When a substitutional palladium impurity at the gold site (next to 11 Au and 1 Ti) in TiAu8 (space group I4/mmm) (1 out of 24) is calculated with PET-OMat-S (machine-learned potential), the substitution energy is -0.43 eV.
When P substituting for N (site 1 of 6) in YSc3In2N6 (space group P3m1) (1 in 24) is calculated with r²SCAN, the substitution energy is 2.66 eV.
We ran r2SCAN+rVV10 on a substitutional tantalum impurity at the molybdenum site in beta-MoGe2 (space group I4/mmm) (1 out of 9) and found that its substitution energy is 0.00 eV.
We ran HSE on a substitutional germanium impurity at the tin site in Nb6FeSn2 (space group P31m) (1 out of 6) and found that its substitution energy is -1.13 eV.
We ran DFT-LDA on a substitutional silicon impurity at the arsenic site in La4SnAsS2 (space group P2/m) (1 out of 4) (remark: doubtful: it includes the strain energy of another functional's geometry) and found that its substitution energy is 2.11 eV.
When Ag substituting for Cu in Li5CuO4 (space group C2/m) (1 in 7) is calculated with r2SCAN+D4, the substitution energy is 1.26 eV.
When a substitutional hafnium impurity at the yttrium site in Mg3Y3CuSi2 (space group P-62m) (1 out of 9) is calculated with r2SCAN+SOC (remark: doubtful: it includes the strain energy of another functional's geometry), the substitution energy is 1.12 eV.
We ran GGA-PBEsol on a substitutional calcium impurity at the strontium site in Sr2Pd4InAs3 (space group C222) (1 out of 6) and found that its substitution energy is 0.16 eV.
When Pb substituting for Si in Zn2SnSiP4 (space group I-4) (1 in 5) is calculated with PET-OMat-S (machine-learned potential), the substitution energy is 1.46 eV.
We ran MACE-MPA-0 (machine-learned potential) on a substitutional niobium impurity at the gallium site in chalcopyrite AgGaSe2 (1 out of 8) and found that its substitution energy is 0.73 eV.
When a substitutional chlorine impurity at the oxygen site (site 4 of 6) in ZrW2O8 (space group Pmn21) (1 out of 32) is calculated with r2SCAN+rVV10 (remark: doubtful: it includes the strain energy of another functional's geometry), the substitution energy is 1.78 eV.
When a substitutional tellurium impurity at the sulfur site in Y5Se5S2 (space group C2/m) (1 out of 6) is calculated with DFT-LDA (remark: doubtful: it includes the strain energy of another functional's geometry), the substitution energy is 1.81 eV.
We ran r²SCAN on a substitutional phosphorus impurity at the zinc site in ZnTe (1 out of 16) and found that its substitution energy is 3.93 eV.
We ran PET-OMat-S (machine-learned potential) on a substitutional magnesium impurity at the indium site (site 4 of 4) in In4Ga2N3As3 (space group P3m1) (1 out of 16) and found that its substitution energy is -1.16 eV.
When a substitutional tellurium impurity at the phosphorus site (site 4 of 6) in RuP3 (space group P-1) (1 out of 36) is calculated with vdW-DF2 (remark: doubtful: it includes the strain energy of another functional's geometry), the substitution energy is 2.92 eV.
When Ag substituting for Rh (next to 8 Ti) in Ti3MoRh2 (space group P-3m1) (1 in 12) is calculated with HSE, the substitution energy is 3.43 eV.
We ran HSE on a substitutional tellurium impurity at the vanadium site in zircon-type LuVO4 (space group I41/amd) (1 out of 8) and found that its substitution energy is 7.83 eV.
We ran HSE on a substitutional copper impurity at the cobalt site in Zr5CoSb3 (space group P63/mcm) (1 out of 4) and found that its substitution energy is -0.66 eV.
We ran vdW-DF3-opt1 on a substitutional sulfur impurity at the fluorine site (2-fold site) in PdAgF4 (space group C2/c) (1 out of 16) (remark: doubtful: it includes the strain energy of another functional's geometry) and found that its substitution energy is 0.81 eV.
When a substitutional zinc impurity at the nickel site in PdNi2S4 (space group I41/amd) (1 out of 8) is calculated with HSE (remark: doubtful: it includes the strain energy of another functional's geometry), the substitution energy is 0.60 eV.
When a substitutional germanium impurity at the aluminum site in K2H2AlOF5 (space group Cmcm) (1 out of 4) is calculated with r2SCAN+rVV10 (remark: doubtful: it relaxed to a cell whose proportions differ from the given one's by over 8%), the substitution energy is 7.25 eV.
When a substitutional gallium impurity at the copper site in L10 AuCu (1 out of 16) is calculated with DFT-LDA (remark: doubtful: it includes the strain energy of another functional's geometry), the substitution energy is -0.66 eV.
When Ru substituting for Rh in ScRhCu2 (space group P4/mmm) (1 in 8) is calculated with GGA-PBEsol, the substitution energy is 0.85 eV.
When a substitutional strontium impurity at the sodium site in NaCrF6 (space group Fm-3m) (1 out of 4) is calculated with r²SCAN (remark: doubtful: the run may have ended in a false, metastable or unconverged electronic or spin state), the substitution energy is -5.71 eV.